{"formula": "C₂H₆NI₂", "sg": "P1̄", "xc": "r²SCAN+rVV10", "modulus of rigidity [GPa]": 5.6, "elastic modulus (E) [GPa]": 14.7, "Poisson's ratio ν": 0.32, "crystallographic density Dx [g/cc]": 3.16, "K [GPa]": 12.9, "A^U": 7.1}
{"formula": "Cu₄Sr₂Ge₃Si", "sg": "P4̄m2", "xc": "r2SCAN", "modulus of rigidity [GPa]": 42.0, "elastic modulus (E) [GPa]": 108, "Poisson's ratio ν": 0.28, "crystallographic density Dx [g/cc]": 6.20, "K [GPa]": 81.9, "A^U": 0.10}
{"formula": "CaLaAuGe", "sg": "F-43m", "xc": "r2SCAN", "modulus of rigidity [GPa]": 28.5, "elastic modulus (E) [GPa]": 74.2, "Poisson's ratio ν": 0.30, "crystallographic density Dx [g/cc]": 7.33, "K [GPa]": 62.3, "A^U": 0.20}
{"formula": "Ca₂BN", "sg": "C2/m", "xc": "r²SCAN+rVV10", "modulus of rigidity [GPa]": 26.7, "elastic modulus (E) [GPa]": 66.9, "Poisson's ratio ν": 0.25, "crystallographic density Dx [g/cc]": 2.23, "K [GPa]": 40.4, "A^U": 1.9}
{"formula": "PtNi₃Si₄", "sg": "P2₁/m", "xc": "r2SCAN", "modulus of rigidity [GPa]": 91.2, "elastic modulus (E) [GPa]": 235, "Poisson's ratio ν": 0.29, "crystallographic density Dx [g/cc]": 7.89, "K [GPa]": 183, "A^U": 0.74}
{"formula": "AlWTaTi", "sg": "P4mm", "xc": "r2SCAN", "modulus of rigidity [GPa]": 78.1, "elastic modulus (E) [GPa]": 204, "Poisson's ratio ν": 0.31, "crystallographic density Dx [g/cc]": 11.1, "K [GPa]": 177, "A^U": 0.14}
{"formula": "Al₂Ba₃Te₆", "sg": "C2/c", "xc": "r²SCAN+rVV10", "modulus of rigidity [GPa]": 13.1, "elastic modulus (E) [GPa]": 33.7, "Poisson's ratio ν": 0.28, "crystallographic density Dx [g/cc]": 5.04, "K [GPa]": 25.5, "A^U": 0.70}
{"formula": "VGaSc₂O₆", "sg": "R3", "xc": "r²SCAN+U", "modulus of rigidity [GPa]": 38.8, "elastic modulus (E) [GPa]": 109, "Poisson's ratio ν": 0.41, "crystallographic density Dx [g/cc]": 4.74, "K [GPa]": 195, "A^U": 6.6}
{"formula": "Zn₃IrY₄", "sg": "P4/mmm", "xc": "r2SCAN", "modulus of rigidity [GPa]": 39.0, "elastic modulus (E) [GPa]": 100, "Poisson's ratio ν": 0.28, "crystallographic density Dx [g/cc]": 7.06, "K [GPa]": 77.4, "A^U": 0.46}
{"formula": "Al₂NbTi₅", "sg": "I4/mmm", "xc": "r2SCAN", "modulus of rigidity [GPa]": 48.5, "elastic modulus (E) [GPa]": 128, "Poisson's ratio ν": 0.32, "crystallographic density Dx [g/cc]": 4.74, "K [GPa]": 120, "A^U": 1.9}
{"formula": "CaZnTe₂O₆", "sg": "C2/c", "xc": "r²SCAN+rVV10", "modulus of rigidity [GPa]": 15.5, "elastic modulus (E) [GPa]": 39.8, "Poisson's ratio ν": 0.29, "crystallographic density Dx [g/cc]": 4.50, "K [GPa]": 24.4, "A^U": 2.2}
{"formula": "ReTbB₄", "sg": "Pbam", "xc": "r2SCAN", "modulus of rigidity [GPa]": 205, "elastic modulus (E) [GPa]": 479, "Poisson's ratio ν": 0.17, "crystallographic density Dx [g/cc]": 10.3, "K [GPa]": 240, "A^U": 0.02}
{"formula": "ZnPt₂Mo", "sg": "P4/mmm", "xc": "r2SCAN", "modulus of rigidity [GPa]": 104, "elastic modulus (E) [GPa]": 270, "Poisson's ratio ν": 0.30, "crystallographic density Dx [g/cc]": 15.6, "K [GPa]": 229, "A^U": 0.64}
{"formula": "Ni₄DyAs₂", "sg": "P4₂/mnm", "xc": "r2SCAN", "modulus of rigidity [GPa]": 69.9, "elastic modulus (E) [GPa]": 183, "Poisson's ratio ν": 0.31, "crystallographic density Dx [g/cc]": 9.40, "K [GPa]": 162, "A^U": 0.20}
{"formula": "Zn₄Cu₄Pt", "sg": "I4/mmm", "xc": "r2SCAN", "modulus of rigidity [GPa]": 41.8, "elastic modulus (E) [GPa]": 115, "Poisson's ratio ν": 0.37, "crystallographic density Dx [g/cc]": 10.2, "K [GPa]": 148, "A^U": 3.0}
{"formula": "HfBa₂OS₃", "sg": "Immm", "xc": "r2SCAN", "modulus of rigidity [GPa]": 38.8, "elastic modulus (E) [GPa]": 99.1, "Poisson's ratio ν": 0.28, "crystallographic density Dx [g/cc]": 5.53, "K [GPa]": 72.8, "A^U": 1.4}